DFT results

Within PBE, a (001)-oriented slab of nickel arsenide NiAs2 (approximately 9 Å thick) is found to have a density of electronic states g(E) within roughly 0.2 eV on either side of the Fermi level of 0.487 states/eV per atom.
Neutral O at an interstitial site in indium gallium aluminum nitride In3GaAl2N6 (Cm) (36-atom supercell, elemental reference states) was studied in PBE, where its formation energy E_f equals 0.1 eV.